B4N2PAs (P3m1, No. 156) was studied in HSE06, where its formation energy equals -0.05 eV per atom.
Within AM05, Y6Sb3Te2Se (C2/m) (remark: doubtful: it includes the strain energy of another functional's geometry) is found to have a formation energy of -1.35 eV per atom.
Mg3Sc4Ru (P4/mmm, No. 123) was studied in BEEF-vdW, where its formation energy equals -0.21 eV per atom.
Within r2SCAN+D3(BJ), K2CdSnS3Se (Cm, No. 8) (remark: doubtful: it includes the strain energy of another functional's geometry) is found to have a formation energy of -1.01 eV per atom.
Within r2SCAN+D3(BJ), SbGaTe3 (P21/m) is found to have a formation energy of -0.17 eV per atom.
NaLiCu2S2 (Imm2, No. 44) was studied in r2SCAN, where its formation energy equals -0.80 eV per atom.
Within mBEEF, CsRb2MgBr5 (Immm) is found to have a formation energy of -1.98 eV per atom.
Within HSE06, Nb4CN3 (Pmm2, No. 25) (remark: doubtful: it includes the strain energy of another functional's geometry) is found to have a formation energy of -1.04 eV per atom.